formula	space group	functional	electron effective mass [m_0]
InGa2Al2As5	I-4m2, no. 119	PBEsol	0.05
Sc2O2Se	P-3m1, no. 164	r2SCAN	0.77
AlBNAs	Amm2	optB88-vdW	0.56
MnMg3Se4	P-42m	HISS	0.23